Calculated properties

Boltzmann transport at a constant relaxation time (r2SCAN's bands fitted to HSE06's, with spin-orbit coupling) run on Ge4SeS3 (P-1), temperature: 600, bands: hse06, doping: 19 finished: thermoelectric power from the band structure alone for 10¹⁹ holes/cm³ at 600 K = 443 μV/K, hole conductivity effective mass at 600 K and a carrier concentration of 10¹⁹ cm⁻³ = 0.98 m₀, Fermi surface complexity factor at a hole concentration of 10¹⁹ cm⁻³ and 600 K = 2.0, peak thermoelectric power factor (PF) for holes at 600 K with a constant relaxation time of 10 fs = 31.5 μW/(cm K²), p-type PF_max (best axis, 600 K, τ = 10 fs) = 46.5 μW/(cm K²), p-type PF_best/PF_worst at 600 K and the optimal doping for the best axis = 2.5
G₀W₀@r2SCAN run on ZnSe (Fm-3m) finished: reduction in band dispersion at EF by G₀W₀ corrections to r²SCAN = -13 %, occupied bandwidth from G₀W₀ on top of r²SCAN = 6.23 eV, quasiparticle residue ZF at the Fermi surface in G₀W₀ starting from r2SCAN = 0.696
Boltzmann equation in r2SCAN+U run on cubic TiNi4GeO8 (F-43m, No. 216) finished: r2SCAN+U coherence fraction κC/(κP + κC) at 300 K = 1.7 %, mean fractional phonon linewidth ⟨Γ/ω⟩ at T = 300 K from r²SCAN+U = 1.1 %
DFT-HSE06 run on tetragonal lithium beryllium phosphide (LiBeP) (P4/nmm, No. 129) finished: valence band complexity factor Nv*K* from HSE06 = 8.3, hole mass mh along the lowest-mass direction with the HSE06 hybrid functional = 0.31 m₀, largest eigenvalue of the HSE06 hole effective mass tensor = 0.91 m₀, minimum vertical separation between the two highest valence bands near the VBM (HSE06) = 0.04 eV, assured Nv*K* for holes (HSE06) = 6.4, assured DOS mass md* for holes from HSE06 = 1.37 m₀
r2SCAN+U, with HSE06's ε∞ run on double perovskite CoSr2TeO6 finished: static εr = 14.7
DFT-r2SCAN run on Tm3Os (Pnma) (remark: 4f moments left out) finished: magnetic moment per atom = 0.00 Bohr magnetons per atom
DFT-r2SCAN run on W (Pm-3n), (221) surface finished: surface formation energy = 3.91 J/m^2 [experimental value: W (Im-3m): mean surface energy = 2.8 J/m² (crystal-vapor)]
DFT-r2SCAN run on fresnoite-type V3Rb2O8 finished: shear modulus G = 22 GPa, Young's modulus = 56 GPa
DFT-PBEsol run on TlPaO3 (Pm-3m) finished: average volume per atom = 16.5 A^3/atom
r2SCAN+rVV10 run on rock salt magnesium selenide (Fm-3m, No. 225) finished: κL along a at 300 K (BTE, r2SCAN) = 12.15 W/(m·K), κph(300 K) parallel to b from the Peierls–Boltzmann equation at the r²SCAN level = 12.15 W/(m·K), phonon thermal conductivity along the c axis at 300 K from r2SCAN Boltzmann transport calculations = 12.15 W/(m·K), Λ50 at 300 K (phonon BTE, r2SCAN) = 105.4 nm, average lattice thermal conductivity κL at 300 K without isotope scattering (Boltzmann transport equation, r2SCAN) = 12.58 W/(m·K), proportion of heat-carrying phonon scattering due to four-phonon interactions in an r2SCAN BTE calculation at 300 K = 19.4 %
DFT-PBEsol run on hexagonal La2O2S (P-3m1), temperature: 300 finished: PBEsol phonon thermal conductivity in the c direction at 300 K from the Boltzmann transport equation = 8.74 W/(m·K) [experimental value: thermal conductivity = 0.05 W/(cm K) (hexagonal, single crystal)]
DFT-HSE06 run on Mg4Ti3O10 (Pbca) finished: theoretical bandgap energy = 4.22 eV
DFT-r2SCAN run on tetragonal barium indium aluminum telluride (BaInAlTe4) (P4/nbm, No. 125) finished: shear modulus G = 13 GPa, Young's modulus = 32 GPa
DFT-r2SCAN run on tetragonal intermetallic RbAg2In9 (I4_1/amd, No. 141) finished: calculated density = 7.03 g/cm³, E_compound − E_competing phases = 59 meV atom⁻¹, cohesion energy = 2.42 eV atom⁻¹, total density of states (TDOS) at EF = 0.44 per eV per atom
DFT-r2SCAN run on Ca4Te3S (R3m) finished: shear modulus G = 4 GPa, Young's modulus = 12 GPa
DFT-r2SCAN run on Mg3ZrIr4 (P4/mmm) finished: average volume per atom = 15.5 A^3/atom
r2SCANh run on MgSn(BO3)2 (R-3) finished: ε∞ = 3.08, min ω_opt(Γ) = 222 cm-1, highest Γ-point phonon frequency including LO–TO splitting = 1433 cm-1
r2SCAN+rVV10 run on hexagonal GeSb4Te7 (P-3m1) finished: magnetic moment per atom = 0.00 Bohr magnetons per atom
Slack's formula on r2SCAN+U's elastic constants run on zircon-type thulium vanadate finished: lattice thermal conductivity at 300 K from the Slack model = 4.42 W/(m·K)
DFT-r2SCAN run on monoclinic calcium gold germanide (CaAu4Ge2) (C2/m, No. 12) finished: bulk modulus B0 = 87 GPa
r2SCAN+rVV10 run on olivine-type ScLiSiO4, (010) surface finished: ionization energy = 6.74 eV
r2SCAN+rVV10 run on testibiopalladite (PdSbTe) finished: signed spin polarisation of the current (majority +, minority −) = 0.00 %, rms group velocity of electrons at the Fermi energy = 5.58 10⁵ m/s, minimum plasma energy ħω_p over all directions = 3.76 eV, resistivity × mean free path (ρλ) = 20.2 10⁻¹⁶ Ω m², ρ0λ along the optimal transport axis = 20.2 10⁻¹⁶ Ω m², highest ρλ among the transport axes = 20.2 10⁻¹⁶ Ω m²
DFT-r2SCAN run on Na6MgBr8 (Fm-3m) finished: calculated density = 3.22 g/cm³, E_compound − E_competing phases = 0 meV atom⁻¹, cohesion energy = 3.04 eV atom⁻¹
DFT-r2SCAN run on monoclinic yttrium hafnium nitride (Y2Hf2N3) (C2/m, No. 12), (20-1) surface finished: surface formation energy = 1.91 J/m^2